Task: estimate the r²SCAN+U result for rhombohedral Ca3NpO6 (No. 148).
Answer: magnetic moment 0.00 μB/atom

Q: What does r2SCAN give for CoIrSi (P4/nmm)?
A: The magnetic moment is 0.57 μB/atom.

Task: estimate the r2SCAN result for tetragonal VNi2Ir (No. 119).
Answer: magnetic moment 0.00 μB/atom

Q: What does r2SCAN give for orthorhombic Ni4Pt3 (No. 71)?
A: The magnetic moment is 0.65 μB/atom.